First-principles data

| Compound | Symmetry | System | experiment | Functional | Result |
|---|---|---|---|---|---|
| rock-salt PbSe | Fm-3m | +1.6% uniaxial strain along [110] | - | DFT (LDA) | lowest optical phonon at the zone centre (negative if imaginary) 27.71 cm⁻¹ |
| ordered YSc0.5In0.5N2 | #12 | (100) biaxial strain, ε = +2% | - | DFT-PBE | static dielectric constant 71.2 |
| SnGeSi10 | #8 | - | - | AM05 | calculated smallest direct gap 0.767 eV |
| WSeTe | P3m1 | -1.2% biaxial strain in the (0001) plane | - | rev-vdW-DF2 | strain normal to the (0001) plane 0.574 % |
| cubic AlSb | - | (001) in-plane biaxial strain of +3%, no out-of-plane cell relaxation | unstrained AlSb (F-43m): band gap 1.62 eV (300 K) | DFT-r2SCAN | calculated band gap 1.33 eV |
| InGa2AlO6 | R3 | - | - | DFT (LDA) | static dielectric constant 13.1 |
| Li4CaB2O6 | Pnnm | - | - | DFT-PBE | calculated smallest direct gap 4.814 eV |
| holmium silver telluride HoAgTe2 | #141 | - | - | MACE-MPA-0 (machine-learned potential) | volume 30.2 Å³ per atom |
| titanium molybdenum telluride TiMoTe4 | #11 | (001) biaxial strain, ε = -3% | - | DFT (LDA) | density of states within about 0.4 eV of the Fermi level 0.468 states/eV per atom; energy relative to the unstrained cell 19.21 meV/atom; mean in-plane stress, positive in tension -3.939 GPa |
| ordered Ge0.5Si2.5N4 | #166 | (0001) biaxial strain, ε = -2% | - | GFN1-xTB (tight binding) | energy relative to the unstrained cell 12.91 meV/atom; mean in-plane stress, positive in tension -11.67 GPa |
| CdIn2Se4 | Aem2 | on the lattice of ZnIn2Se4 | - | DFT-PBEsol | mean distance to the nearest neighbour 2.569 Å; mean distance from the Cd site to its 4 nearest neighbours 2.613 Å |
| lutetium yttrium oxide LuYO3 | #156 | - | - | DFT-PBEsol | hole mass (harmonic mean over directions) 0.800 m_e; shear modulus (Hill average) 50.10 GPa; Young's modulus (Hill average) 136.0 GPa; elastic constant C11 272.3 GPa; elastic constant C12 159.7 GPa |